With DFT-r2SCAN, we obtain for Al$_{4}$PdPtY$_{2}$ (Amm2) an Al 3p PDOS per atom integrated over occupied states of 2.3 and a mean energy of the filled aluminum 3p states measured from the Fermi level of -2.89 eV.
Calculations on AuCaGa$_{2}$ (Cmcm) with DFT-r2SCAN yield an Au 5d PDOS per atom integrated over occupied states of 9.6, a mean energy of the filled gold 5d states measured from the Fermi level of -5.18 eV, a Ga 4s PDOS per atom integrated over occupied states of 1.3, a mean energy of the filled gallium 4s states measured from the Fermi level of -6.43 eV, a Ga 4p PDOS per atom integrated over occupied states of 2.5 and a mean energy of the filled gallium 4p states measured from the Fermi level of -2.99 eV.
Calculations on Au$_{4}$BiSb$_{3}$ (Pm$\bar{3}$m) with DFT-r2SCAN yield a Sb 5s PDOS per atom integrated over occupied states of 1.9, a mean energy of the filled antimony 5s states measured from the Fermi level of -9.29 eV, a Sb 5p PDOS per atom integrated over occupied states of 3.4 and a mean energy of the filled antimony 5p states measured from the Fermi level of -3.38 eV.
With DFT-r2SCAN, we obtain for CaMn$_{4}$S$_{8}$ (R$\bar{3}$m) a Mn 3d PDOS per atom integrated over occupied states of 5.2, a mean energy of the filled manganese 3d states measured from the Fermi level of -3.68 eV, a S 3p PDOS per atom integrated over occupied states of 4.7 and a mean energy of the filled sulfur 3p states measured from the Fermi level of -3.38 eV.
With r²SCAN+rVV10, we obtain for Sc$_{2}$Se$_{3}$ (P2$_{1}$/m) a Sc 3d PDOS per atom integrated over occupied states of 1.6, a Se 4p PDOS per atom integrated over occupied states of 4.7 and an occupied Se 4p band center relative to the valence band maximum of -2.22 eV.
With DFT-r2SCAN, we obtain for Ga$_{2}$In$_{2}$Pt$_{3}$ (C2/m) a Pt 5d PDOS per atom integrated over occupied states of 9.0, a mean energy of the filled platinum 5d states measured from the Fermi level of -3.82 eV, an In 5s PDOS per atom integrated over occupied states of 1.1, a mean energy of the filled indium 5s states measured from the Fermi level of -5.76 eV, an In 5p PDOS per atom integrated over occupied states of 1.9 and a mean energy of the filled indium 5p states measured from the Fermi level of -4.01 eV.
Calculations on CsI$_{6}$SrTi (P1) with r²SCAN+U+rVV10 yield a Cs 5p PDOS per atom integrated over occupied states of 6.0, an occupied Cs 5p band center relative to the valence band maximum of -7.59 eV, a Ti 3d PDOS per atom integrated over occupied states of 2.5, an occupied Ti 3d band center relative to the valence band maximum of -1.65 eV, an I 5p PDOS per atom integrated over occupied states of 5.5 and an occupied I 5p band center relative to the valence band maximum of -1.74 eV.
Calculations on Ti6C4Bi (Cmcm) with DFT-r2SCAN yield a Bi 6p PDOS per atom integrated over occupied states of 3.7 and a mean energy of the filled bismuth 6p states measured from the Fermi level of -3.99 eV.
With r²SCAN+rVV10, we obtain for C$_{14}$H$_{13}$BrF$_{4}$N$_{2}$O (P$\bar{1}$) a C 2p PDOS per atom integrated over occupied states of 2.7, an occupied C 2p band center relative to the valence band maximum of -5.31 eV, a H 1s PDOS per atom integrated over occupied states of 0.6, an occupied H 1s band center relative to the valence band maximum of -5.11 eV, an O 2p PDOS per atom integrated over occupied states of 4.7 and an occupied O 2p band center relative to the valence band maximum of -4.79 eV.
With r²SCAN+rVV10, we obtain for K4ZnAs2 (R-3m) an As 4p PDOS per atom integrated over occupied states of 4.7 and an occupied As 4p band center relative to the valence band maximum of -0.82 eV.
With DFT-r2SCAN, we obtain for V8C7 (P4332) a V 3d PDOS per atom integrated over occupied states of 3.8, a mean energy of the filled vanadium 3d states measured from the Fermi level of -3.49 eV, a C 2p PDOS per atom integrated over occupied states of 3.3 and a mean energy of the filled carbon 2p states measured from the Fermi level of -4.68 eV.
Calculations on FeIr$_{9}$Ru$_{2}$ (P4/mmm) with DFT-r2SCAN yield a Fe 3d PDOS per atom integrated over occupied states of 6.5, a mean energy of the filled iron 3d states measured from the Fermi level of -3.59 eV, a Ru 4d PDOS per atom integrated over occupied states of 7.2, a mean energy of the filled ruthenium 4d states measured from the Fermi level of -3.43 eV, an Ir 5d PDOS per atom integrated over occupied states of 7.8 and a mean energy of the filled iridium 5d states measured from the Fermi level of -3.84 eV.
Calculations on InNi$_{2}$Sc (P6$_{3}$/mmc) with DFT-r2SCAN yield a Sc 3d PDOS per atom integrated over occupied states of 1.9, a mean energy of the filled scandium 3d states measured from the Fermi level of -2.17 eV, a Ni 3d PDOS per atom integrated over occupied states of 8.9, a mean energy of the filled nickel 3d states measured from the Fermi level of -1.77 eV, an In 5s PDOS per atom integrated over occupied states of 1.2 and a mean energy of the filled indium 5s states measured from the Fermi level of -6.37 eV.
Calculations on Y3NiAl3Ge2 (P-62m) with DFT-r2SCAN yield an Y 4d PDOS per atom integrated over occupied states of 2.2, a mean energy of the filled yttrium 4d states measured from the Fermi level of -2.65 eV, a Ni 3d PDOS per atom integrated over occupied states of 8.9, a mean energy of the filled nickel 3d states measured from the Fermi level of -2.35 eV, an Al 3p PDOS per atom integrated over occupied states of 2.2 and a mean energy of the filled aluminum 3p states measured from the Fermi level of -3.47 eV.
Calculations on MnO$_{7}$Si$_{2}$Yb (C2) with r²SCAN+U yield an Yb 5d PDOS per atom integrated over occupied states of 1.1, a mean energy of the filled ytterbium 5d states measured from the Fermi level of -4.20 eV, an Yb 4f PDOS per atom integrated over occupied states of 13, a mean energy of the filled ytterbium 4f states measured from the Fermi level of -2.14 eV, a Mn 3d PDOS per atom integrated over occupied states of 4.9 and a mean energy of the filled manganese 3d states measured from the Fermi level of -3.88 eV.
Calculations on Ba$_{3}$O$_{6}$Ru (C2/m) with DFT-r2SCAN yield a Ba 5p PDOS per atom integrated over occupied states of 5.8, a mean energy of the filled barium 5p states measured from the Fermi level of -11.45 eV, a Ru 4d PDOS per atom integrated over occupied states of 5.4, a mean energy of the filled ruthenium 4d states measured from the Fermi level of -4.72 eV, an O 2p PDOS per atom integrated over occupied states of 5.1 and a mean energy of the filled oxygen 2p states measured from the Fermi level of -2.39 eV.
With r²SCAN+rVV10, we obtain for Ba$_{2}$MnPt$_{3}$Sb$_{4}$ (P$\bar{4}$m2) a Sb 5s PDOS per atom integrated over occupied states of 1.7, a mean energy of the filled antimony 5s states measured from the Fermi level of -9.72 eV, a Sb 5p PDOS per atom integrated over occupied states of 3.8 and a mean energy of the filled antimony 5p states measured from the Fermi level of -3.45 eV.
With DFT-r2SCAN, we obtain for Ca$_{2}$Ga$_{3}$Pd$_{4}$ (Cmce) a Pd 4d PDOS per atom integrated over occupied states of 9.4, a mean energy of the filled palladium 4d states measured from the Fermi level of -3.39 eV, a Ga 4s PDOS per atom integrated over occupied states of 1.3, a mean energy of the filled gallium 4s states measured from the Fermi level of -6.74 eV, a Ga 4p PDOS per atom integrated over occupied states of 2.4 and a mean energy of the filled gallium 4p states measured from the Fermi level of -3.01 eV.
Calculations on Ca8In2Ge (C2/m) with DFT-r2SCAN yield a Ge 4p PDOS per atom integrated over occupied states of 4.3 and a mean energy of the filled germanium 4p states measured from the Fermi level of -1.95 eV.
With r²SCAN+rVV10, we obtain for CsKIn2Cl4 (P2/m) an In 5p PDOS per atom integrated over occupied states of 0.7, a Cl 3p PDOS per atom integrated over occupied states of 5.6 and an occupied Cl 3p band center relative to the valence band maximum of -2.66 eV.
Calculations on As$_{6}$Sc$_{5}$Zr (C2/m) with DFT-r2SCAN yield a Sc 3d PDOS per atom integrated over occupied states of 1.8, a Zr 4d PDOS per atom integrated over occupied states of 2.9, an As 4s PDOS per atom integrated over occupied states of 1.6, a mean energy of the filled arsenic 4s states measured from the Fermi level of -11.20 eV, an As 4p PDOS per atom integrated over occupied states of 4.0 and a mean energy of the filled arsenic 4p states measured from the Fermi level of -3.15 eV.
Calculations on CoMnPt$_{6}$ (P4/mmm) with DFT-r2SCAN yield a Mn 3d PDOS per atom integrated over occupied states of 5.5, a mean energy of the filled manganese 3d states measured from the Fermi level of -3.06 eV, a Co 3d PDOS per atom integrated over occupied states of 7.5, a mean energy of the filled cobalt 3d states measured from the Fermi level of -3.03 eV, a Pt 5d PDOS per atom integrated over occupied states of 9.0 and a mean energy of the filled platinum 5d states measured from the Fermi level of -3.58 eV.
With DFT-r2SCAN, we obtain for AsBRh$_{3}$Sr (Cmcm) an As 4p PDOS per atom integrated over occupied states of 3.6 and a mean energy of the filled arsenic 4p states measured from the Fermi level of -4.35 eV.
Calculations on ordered Mg$_{0.5}$Zn$_{0.5}$Al$_{3}$ (Amm2) with DFT-r2SCAN yield a Zn 3d PDOS per atom integrated over occupied states of 9.9, a mean energy of the filled zinc 3d states measured from the Fermi level of -7.82 eV, an Al 3p PDOS per atom integrated over occupied states of 2.3 and a mean energy of the filled aluminum 3p states measured from the Fermi level of -4.20 eV.
Calculations on Cl$_{5}$Fr$_{2}$Ga (I4mm) with r²SCAN+rVV10 yield a Ga 4s PDOS per atom integrated over occupied states of 0.9, an occupied Ga 4s band center relative to the valence band maximum of -7.11 eV, a Ga 4p PDOS per atom integrated over occupied states of 1.5, a Cl 3p PDOS per atom integrated over occupied states of 5.5 and an occupied Cl 3p band center relative to the valence band maximum of -1.26 eV.
With DFT-r2SCAN, we obtain for In$_{2}$RhY$_{5}$ (Pbam) an Y 4d PDOS per atom integrated over occupied states of 1.9, a mean energy of the filled yttrium 4d states measured from the Fermi level of -1.60 eV, a Rh 4d PDOS per atom integrated over occupied states of 8.4, a mean energy of the filled rhodium 4d states measured from the Fermi level of -2.69 eV, an In 5s PDOS per atom integrated over occupied states of 1.2 and a mean energy of the filled indium 5s states measured from the Fermi level of -5.65 eV.
With DFT-r2SCAN, we obtain for LiLaNiSn (F-43m) a Sn 5s PDOS per atom integrated over occupied states of 1.3, an occupied Sn 5s band center relative to the valence band maximum of -7.17 eV, a Sn 5p PDOS per atom integrated over occupied states of 3.2 and an occupied Sn 5p band center relative to the valence band maximum of -1.99 eV.
Calculations on CuGaRhTa (F$\bar{4}$3m) with DFT-r2SCAN yield a Ga 4s PDOS per atom integrated over occupied states of 1.1, an occupied Ga 4s band center relative to the valence band maximum of -7.68 eV, a Ga 4p PDOS per atom integrated over occupied states of 2.6 and an occupied Ga 4p band center relative to the valence band maximum of -3.72 eV.
With DFT-r2SCAN, we obtain for Li6CeU2N6 (P-3) a Ce 5d PDOS per atom integrated over occupied states of 1.5, a mean energy of the filled cerium 5d states measured from the Fermi level of -3.98 eV, a Ce 4f PDOS per atom integrated over occupied states of 1.1, a mean energy of the filled cerium 4f states measured from the Fermi level of -0.89 eV, a U 6d PDOS per atom integrated over occupied states of 1.9 and a mean energy of the filled uranium 6d states measured from the Fermi level of -4.39 eV.
With DFT-r2SCAN, we obtain for Ti5VGa3 (P63/mcm) a Ga 4p PDOS per atom integrated over occupied states of 2.7 and a mean energy of the filled gallium 4p states measured from the Fermi level of -2.52 eV.
With DFT-r2SCAN, we obtain for Ge$_{4}$Pt$_{2}$Y$_{3}$ (C2/m) a Ge 4p PDOS per atom integrated over occupied states of 3.0 and a mean energy of the filled germanium 4p states measured from the Fermi level of -3.24 eV.
Calculations on Cs$_{2}$Ge$_{2}$Hg$_{3}$S$_{8}$ (P$\bar{1}$) with r²SCAN+rVV10 yield a Cs 5p PDOS per atom integrated over occupied states of 6.0, an occupied Cs 5p band center relative to the valence band maximum of -7.37 eV, a Hg 5d PDOS per atom integrated over occupied states of 9.9, an occupied Hg 5d band center relative to the valence band maximum of -6.22 eV, a Ge 4s PDOS per atom integrated over occupied states of 1.2 and an occupied Ge 4s band center relative to the valence band maximum of -9.84 eV.